1. bare Mo(110) versus amorphous SiO2 with 4.1 OH per nm², initial uptake of tricarbonyl(trimethylenemethane)ruthenium after the inhibitor butanal (100 Pa; a layer with a one-molecule gap in each cell wherever it stays), precursor at 10 Pa: transition-state theory on r2SCAN+rVV10 (no better than guessing on published processes) (remark: this method missed its lab check on sticking probabilities; first steps on ideal surfaces, not a film's selectivity; one patch of a glass that a learned potential made; the reference surface relaxed to a lower form; the slab has a lower form; this approach missed its lab check on selectivity; uptake on Mo(110) is rough) base-10 logarithm of the uptake rate on Mo(110) relative to SiO2 at 150 °C -17.7